Calculations on a neutral Y vacancy (6-fold site) in Y8Si3Te3Se [R-3m] (30-atom cell, from the pure elements) with PBEsol yield a formation energy E<sub>f</sub> of 4.39 eV.

With HSE06, we obtain for the neutral point defect v<sub>In</sub> (site 1 of 2) in Sc<sub>3</sub>In<sub>3</sub>Ga<sub>2</sub>N<sub>8</sub> [C2/m, monoclinic] (48-atom supercell, referenced to the pure elements) (remark: doubtful: it includes the strain energy of another functional's geometry) a formation energy E<sub>f</sub> of 5.28 eV.

With HSE06, we obtain for the neutral point defect v<sub>N</sub> (next to 1 Al and 3 Ga) in Ga<sub>2</sub>AlN<sub>2</sub>P [P6<sub>3</sub>mc, hexagonal] (36-atom supercell, referenced to the pure elements) (remark: doubtful: it includes the strain energy of another functional's geometry) a formation energy E<sub>f</sub> of 3.96 eV.

With HSE06, we obtain for the neutral point defect v<sub>Ni</sub> (next to 4 Co and 8 Ni) in Co<sub>3</sub>Pd<sub>2</sub>Ni<sub>5</sub> [Cm, monoclinic] (30-atom supercell, referenced to the pure elements) (remark: doubtful: it includes the strain energy of another functional's geometry) a formation energy E<sub>f</sub> of 0.59 eV.

With PBEsol, we obtain for a neutral Cu interstitial in Li2InAlSe4 [I-42m] (40-atom cell, from the pure elements) a formation energy E<sub>f</sub> of 1.47 eV.

With PBEsol, we obtain for a neutral Si vacancy in PtGaSi [P4/nmm] (24-atom cell, from the pure elements) a formation energy E<sub>f</sub> of 1.40 eV.

Calculations on the neutral point defect v<sub>Hg</sub> in Cd<sub>2</sub>HgZnS<sub>4</sub> [I-4, tetragonal] (32-atom supercell, referenced to the pure elements) with PBEsol (remark: doubtful) yield a formation energy E<sub>f</sub> of 2.99 eV.

Calculations on the neutral point defect H<sub>i</sub> in ZnGaBi [F-43m, cubic] (24-atom supercell, referenced to the pure elements) with r2SCAN (remark: doubtful) yield a formation energy E<sub>f</sub> of 0.69 eV.

Calculations on the neutral point defect Pt<sub>Zr</sub> in ZrPtSSe<sub>3</sub> [Pm, monoclinic] (24-atom supercell, referenced to the pure elements) with r²SCAN+D3(BJ) yield a formation energy E<sub>f</sub> of 3.39 eV.

With r2SCAN, we obtain for the neutral point defect v<sub>Sr</sub> (3-fold site) in Sr<sub>4</sub>N<sub>2</sub>HBr [R-3m, rhombohedral] (32-atom supercell, referenced to the pure elements) a formation energy E<sub>f</sub> of 4.39 eV.

Calculations on the neutral point defect v<sub>Ti</sub> (next to 1 Sn and 11 Ti) in Ti<sub>8</sub>Sn [I4/mmm, tetragonal] (27-site supercell, μ_Sn at the Sn-rich limit) with HSE06 (remark: doubtful: it includes the strain energy of another functional's geometry) yield a formation energy E<sub>f</sub> of 2.61 eV.

With vdW-DF-cx, we obtain for the neutral point defect Pt<sub>Zn</sub> in PtZn<sub>2</sub>Al [P6<sub>3</sub>/mmc, hexagonal] (32-atom supercell, referenced to the pure elements) (remark: doubtful: it includes the strain energy of another functional's geometry) a formation energy E<sub>f</sub> of -0.41 eV.

Calculations on the neutral point defect H<sub>i</sub> in ScPt<sub>12</sub>Sn<sub>3</sub> [P4/mmm, tetragonal] (32-atom supercell, referenced to the pure elements) with PET-MAD-S 1.6 (machine-learned potential) yield a formation energy E<sub>f</sub> of 0.69 eV.

Calculations on the neutral point defect v<sub>Pd</sub> in Ca<sub>2</sub>Pt<sub>3</sub>PdAl<sub>4</sub> [P-4m2, tetragonal] (40-atom supercell, referenced to the pure elements) with AM05 (remark: doubtful: it includes the strain energy of another functional's geometry) yield a formation energy E<sub>f</sub> of 1.30 eV.

Calculations on the neutral point defect Li<sub>i</sub> in Hf<sub>2</sub>Pt<sub>2</sub>InSb [Fdd2, orthorhombic] (24-atom supercell, referenced to the pure elements) with r2SCAN yield a formation energy E<sub>f</sub> of 0.70 eV.

Calculations on the neutral point defect v<sub>Al</sub> (2-fold site) in SrAg<sub>2</sub>Al<sub>5</sub> [Immm, orthorhombic] (32-atom supercell, referenced to the pure elements) with HSE06 (remark: doubtful: it includes the strain energy of another functional's geometry) yield a formation energy E<sub>f</sub> of 0.76 eV.

Calculations on the neutral point defect v<sub>Pt</sub> in Sc<sub>4</sub>Pt<sub>2</sub>AuAg [R-3m, rhombohedral] (32-atom supercell, referenced to the pure elements) with r²SCAN+SOC (remark: doubtful: it includes the strain energy of another functional's geometry) yield a formation energy E<sub>f</sub> of 3.09 eV.

Calculations on the neutral point defect v<sub>Ni</sub> in Y<sub>5</sub>NiPb<sub>3</sub> [P6<sub>3</sub>/mcm, hexagonal] (36-atom supercell, referenced to the pure elements) with PET-OMat-S (machine-learned potential) yield a formation energy E<sub>f</sub> of 0.14 eV.

Calculations on a neutral Al-on-Mg antisite (14-fold site) in Mg4La5Al [P4/mmm] (40-atom cell, from the pure elements) with HSE06 (remark: doubtful: it includes the strain energy of another functional's geometry) yield a formation energy E<sub>f</sub> of -0.58 eV.

Calculations on the neutral point defect Li<sub>i</sub> in BaMg<sub>2</sub>As<sub>2</sub> [I4/mmm, tetragonal] (45-atom supercell, referenced to the pure elements) with AM05 (remark: doubtful: it includes the strain energy of another functional's geometry) yield a formation energy E<sub>f</sub> of 0.85 eV.

Calculations on the neutral point defect v<sub>Hf</sub> in HfRu<sub>2</sub>In [P4/mmm, tetragonal] (32-atom supercell, referenced to the pure elements) with MS0 (remark: doubtful: it includes the strain energy of another functional's geometry) yield a formation energy E<sub>f</sub> of 5.74 eV.

Calculations on a neutral In vacancy (site 2 of 8) in In8P5Sb3 [Cm] (32-atom cell, from the pure elements) with r2SCAN (remark: doubtful) yield a formation energy E<sub>f</sub> of 2.18 eV.

With MACE-MPA-0 (machine-learned potential), we obtain for the neutral point defect v<sub>Bi</sub> in YBiO<sub>2</sub>F<sub>2</sub> [P-4m2, tetragonal] (24-atom supercell, referenced to the pure elements) a formation energy E<sub>f</sub> of 3.75 eV.

With MS1, we obtain for a neutral Mo vacancy (next to 1 Mo and 11 Pd) in Mo3Pd13 [Amm2] (32-atom cell, Mo-rich) (remark: doubtful: it includes the strain energy of another functional's geometry) a formation energy E<sub>f</sub> of 1.69 eV.